First-principles data

* Li2CuAgGa4S8 [Amm2]: GGA-PBEsol energy of mixing from LiCuGa2S4 and LiAgGa2S4 in the I-42m structure 4.998 meV/atom